crystal & symmetry & case & method & remark & result \\
\hline
amorphous oxide with a metal composition of In:Ga:Zn = 4:1:1 & - & In atom (with a share of the trapped electrons; neighbours O at 2.08, 2.09, 2.15 and 2.22 Å; nearest metal In at 3.08 Å; 2.03 Å from the defect) at an O vacancy (charge 0; the missing O was bonded to 4 In; nearest metals In at 1.8 Å, In at 2.0 Å, In at 2.4 Å, In at 2.7 Å and In at 3.6 Å) & r²SCAN ΔSCF & not checked against measurements; a learned potential made the glass; it may ionize in a larger cell & core-level In 3d binding-energy shift (relative to its element's mean in the defect-free film) -0.25 eV \\
amorphous oxide with a metal composition of In:Ga:Zn = 1:4:1 & - & In atom (bonded to 6 O; 3.89 Å from the defect) at interstitial H (charge -1; as H on metal; nearest metals In at 1.7 Å, Ga at 2.6 Å, In at 2.7 Å, Ga at 2.8 Å and Zn at 2.8 Å) & r2SCAN & such values missed their lab check, which had only other elements; a learned potential made the glass; usually not the lowest form at this charge; the sign means little, as η is near 1 & quadrupole coupling C_Q of ¹¹⁵In 226 MHz; field-gradient asymmetry η 0.92 \\
short-circuited Rh(001)/KNbO$_3$(001)/Rh(001) capacitor with a tetragonal P4mm film & - & 16 cation planes thick, ending in NbO2 below and KO above, fcc Rh strained to fit the film, abrupt single-domain model, polarized toward the top interface & TASK on r²SCAN+rVV10 geometries & the same calculation in HSE06 missed its lab check; sensitive to the k-mesh; a band edge is near the Fermi level in r2SCAN+rVV10, so carriers may spill into the film & electron barrier (interface that the polarization points away from) 0.34 eV; electron barrier (interface that the polarization points toward) 0.16 eV; hole barrier (interface that the polarization points away from) 2.11 eV; hole barrier (interface that the polarization points toward) 2.28 eV \\
uncovered (111) face of platinum & - & surface Pt atom (bonded to 9 Pt, and to C of the adsorbate; 0.2 Å above the adsorbate-free surface's top heavy atom; one of 3 alike) beside the adsorbed product of the step CCTBA → CO* + C11H10Co2O5* (CCTBA dissociates at its Co-C bond), coverage 0.94 per nm² & RPBE ΔSCF on r²SCAN+rVV10 geometries & its lab check passed, but had no case like this; the program warned about the relaxation's electronic state; the product may have lower forms & core-level Pt 4f7/2 binding energy (from the Fermi level, calibrated to one measured line) 71.68 eV; core-level Pt 4f7/2 binding-energy shift (relative to the substrate's own line) 0.61 eV \\
Si & Fd-3m & interstitial Pd at the perfect 60° dislocation, Burgers vector 1/2⟨110⟩, line along ⟨110⟩, glide plane (111), core structure: glide set, with a 5/7 ring and its core atoms paired along the line, one defect per 15.4 Å of line & r2SCAN & - & distance from Pd to its nearest atom (at the core, charge 0) 2.33 Å; Löwdin charge of Pd (at the core, charge 0) 0.33 e; distance of its best site from the core's centre (charge 0) 1.7 Å; excess Voronoi volume of its best site in the clean core (charge 0) 3.6 % \\
fluorinated C-type In$_2$O$_3$(111) with 3.4 bridging F per nm² & - & recoil ejection of O from the surface, kick along the outward normal to the O atom, which has 4 O-In bonds to the surface and lies 1.83 Å below the highest atom, 1.78 nm² cell at 0 K, one trajectory after a recoil of 8.18 eV & r²SCAN molecular dynamics & - & magnetic moment within the O's atomic spheres (at 5.48 fs) 0.00 μB; magnetic moment within the O's atomic spheres (at 11.25 fs) 0.00 μB; magnetic moment within the O's atomic spheres (at 16.58 fs) 0.00 μB; magnetic moment within the O's atomic spheres (at 24.33 fs) 0.54 μB; magnetic moment within the O's atomic spheres (at 34.35 fs) 1.17 μB; magnetic moment within the O's atomic spheres (at 46.35 fs) 1.31 μB \\
fluorinated wurtzite ZnO(10$\bar{1}$0) with 11.9 F per nm² & - & surface Zn atom (bonded to 2 O and 2 F, and to F of the adsorbate; 2.7 Å below the adsorbate-free surface's top heavy atom) beside reacted XeF2 (split into FXe (on O) and F (on Zn)), coverage 0.75 per nm² & r²SCAN on r²SCAN+rVV10 geometries & the surface is metastable, as it has a lower form; other products may be lower & Bader charge of Zn (ground state) 1.39 e; Bader charge of Zn (with the core hole, counting its charge) 1.99 e \\
amorphous GaZnO_x (Ga/Zn = 1/2) & - & O atom (bonded to 2 Ga and 1 Zn; to 3 Ga without the defect; 1.59 Å from the defect) at an O vacancy (charge +2; the missing O was bonded to 1 Ga and 2 Zn; nearest metals Zn at 2.0 Å, Ga at 2.0 Å, Zn at 2.2 Å, Ga at 3.2 Å and Zn at 3.2 Å) & r2SCAN & not checked against measurements; a learned potential made the glass; includes a lasting rearrangement of the glass; without the cell's charged background, about 0.2 eV higher per unit of positive charge; with the core hole its sign may differ & initial-state O 1s binding-energy shift (relative to its element's mean in the defect-free film) 0.13 eV; initial-state O 1s binding-energy shift (relative to the same atom without the defect) 0.32 eV \\
subsurface interstitial H under the N-terminated ε-TaN(10-11) surface & - & 1.2 H atoms/nm², most stable site 2.15 to 4.3 Å deep & BEEF-vdW on rescaled rev-vdW-DF2 geometries & the same calculation in rev-vdW-DF2 missed its lab check on pure metals & absorption energy (H taken from gaseous ½ H2, negative if exothermic) 0.72 eV; energy relative to H on the surface 1.55 eV \\
rhodium metal & Fm$\bar{3}$m, #225 & cleavage fracture on a (111) plane decorated with Te_Rh substitutional defects, 4.0 Te per nm² or 1 per 4 primitive cells of the plane, neutral cell, cut between atomic planes 2.19 Å apart & r2SCAN & - & rigid separation energy (rigidly separated, far apart) 3.415 J/m² \\
amorphous Ga-Zn oxide (Ga:Zn = 2:1) & - & Ga atom (bonded to 4 O at 1.84 to 1.87 Å), defect-free, quenched sample 8 & HSE06 on r²SCAN geometries & such values missed their lab check; a learned potential made the glass & quadrupole coupling C_Q of ⁷¹Ga 14.4 MHz \\
Tm-doped m-Hf$_{0.5}$Zr$_{0.5}$O$_2$ (P21/c), 12.5 cat% Tm, with 3.12% compensating O vacancies & - & stress-free, one quasi-random Hf14Zr14Tm4O62 cell & r²SCAN+rVV10 & not checked against measurements & Hill bulk modulus 185 GPa; Hill shear modulus 90 GPa \\